Computed values

Q: What does DFT (LDA) give for monoclinic C10H10Br6IN2P in C2/m (at 2 GPa)?
A: The cell volume per atom is 13.0 Å3/atom.